Compound	Case	Method	Remark	Activation energy for the domain wall to step through the defect (easier direction) [eV]	Migration barrier for the domain-wall step through the defect, harder direction [eV]	Maximum cumulative energy rise as the domain wall passes the defect, easier direction [eV]	Overall activation energy for the domain wall to cross the defect, harder direction [eV]
a proton bound to O at the 180° domain wall on (110) in polar orthorhombic (Pca21) Hf0.5Zr0.5O2	with the tetragonal pattern reversed and the polar layers in register, cations ordered in planes that alternate along c, charge +1, defect at (0.25, 0.75, 0.25) of the non-polar parent's cell, 3-fold O site, one defect per 74 Å² of wall, wall moving with oxygen crossing the cation plane	r²SCAN+rVV10	not checked against measurements; depends on the cell's width; uncorrected for its images' field, which can attract the wall	0.172	0.261	0.393	0.393